First-principles data

* amorphous HfO2 film surface with an areal OH density of 6.7/nm², reaction GeH4 → GeH3* + H*, 1.19 nm² supercell: ωB97M-V//r2SCAN+rVV10 (remark: r2SCAN+rVV10 missed its lab check on barriers; one patch of a glass that a learned potential made) barrier height measured from the adsorbed state 1.43 eV, energy of the transition state with respect to the separated reactants 0.97 eV
* phosphosilicate glass with one P to eight Si (modelled as Si32P4O74), one NH3 molecule, at one cell's bottleneck, in a ring of 8 Si, 1 P and 9 O atoms, centred 1.62 Å from the nearest atom of the undisturbed glass, closest contact N to Si 1.88 Å: rev-vdW-DF2 on r2SCAN+rVV10 geometries (remark: not checked against measurements; the glass is a bond-switching model; a lower path may be missing) permeation energy barrier ΔE_perm (top of the easiest pathway through the glass, with the free gas as zero) 0.44 eV, percolation barrier for diffusion through the glass, measured from the deepest site 1.09 eV
* ZnO (zinc(II) oxide) in P63mc, I1-type BSF on (0001), 10×10²⁰ e⁻/cm³ in the conduction band: PBEsol on r2SCAN geometries (remark: not checked against measurements) fault energy per unit area 22.8 mJ/m²
* gas-phase dissociative electron attachment e⁻ + SiF4(NHMe2) → SiF3(NHMe2)⁻ (as loosely held pieces) + F: B2GP-PLYP-D3(BJ)//ωB97X-D3(BJ) (remark: not checked against measurements) minimum energy thermochemically required for the reaction at 0 K 4.80 eV